Computed values

- Ge2 Ru3 V2 in R3m, No. 160: r2SCAN formation energy per atom -0.41 eV atom⁻¹
- Fe2 Ga5 in P4/mbm, No. 127: r2SCAN formation energy per atom -0.04 eV atom⁻¹
- As1 Hf1 Os1 in F-43m, No. 216: r2SCAN formation energy per atom -0.37 eV atom⁻¹
- N3 P1 Si1 in Cc, No. 9: r2SCAN formation energy per atom -0.81 eV atom⁻¹
- C8 F8 Mg1 N8 S8 Sn7 in Cm, No. 8: HSE06+D3 formation energy per atom -0.64 eV atom⁻¹
- cubic tungsten carbide: r2SCAN formation energy per atom 0.32 eV atom⁻¹; vs expt.: WC (P-6m2): formation enthalpy -38 kJ/mol, or -0.197 eV/atom (298 K)
- TaNb5C6 in C2/m: r2SCAN formation energy per atom -0.65 eV atom⁻¹
- Ca2 Ge1 Pd3 in R-3m, No. 166: r2SCAN+rVV10 formation energy per atom -0.80 eV atom⁻¹